Calculated properties

r2SCAN run on cubic Ta-W-Ru compound Ta2WRu in Fm-3m finished: average C_abs/V of a small sphere in water (λ = 700–1350 nm) = 2.5 μm² per μm³, average C_abs/V of a small sphere in water (λ = 400–700 nm) = 8.1 μm² per μm³